| crystal | symmetry | functional | theoretical energy gap [eV] | expt. |
|---|---|---|---|---|
| Rb2AgFeCl6 | R-3m | r2SCAN+U+rVV10 | 1.17 | - |
| Au4BrCl3 | #25 | DD-r2SCANH with spin-orbit coupling | 3.23 | - |
| Ca2SiS4 | #40 | HSE | 4.19 | - |
| Ca5O8Cl2 | #5 | an optimally tuned hybrid | 7.39 | - |
| BiYRa2O6 | #225 | r2SCANh | 3.56 | - |
| CdTl3F5 | #129 | DD-r2SCANH with spin-orbit coupling | 4.47 | - |
| Ru2GdP2 | #139 | r²SCAN | 0.00 | - |
| Au2KCsS4 | #128 | HSE | 2.07 | - |
| Cu2ZnAl2Te5 | C2 | HSE | 2.11 | - |
| GdLa4S4Cl | #12 | HSE | 0.00 | - |
| BiMgSrSb | #62 | r²SCAN | 0.00 | - |
| ReLi2O3 | #167 | HSE | 2.54 | - |
| BaGeF6 | #166 | HSE | 8.56 | - |
| Ni2Sc3LiSb3 | #44 | r²SCAN | 0.00 | - |
| SnMgNa2S4 | #10 | HSE | 1.64 | - |
| VKCl3 | #194 | HSE | 4.34 | - |
| Rh2IrPtAl4 | P4/mmm | r²SCAN | 0.00 | - |
| OsGeP4 | #15 | HSE | 1.92 | - |
| Si3N4 | Pbam | HSE | 4.71 | Si3N4 (amorphous): band gap 5.0 eV (approximate value) |
| InNa5Se4 | #15 | r²SCAN | 2.27 | - |
| WNbC | #129 | r²SCAN | 0.00 | - |
| Zr10Fe10Si10H9 | P-4 | r²SCAN | 0.00 | - |
| Li2V5F12 | P312 | GGA-PBE | 0.72 | - |
| Ga4B9N9S4 | #156 | r2SCAN+rVV10 | 1.97 | - |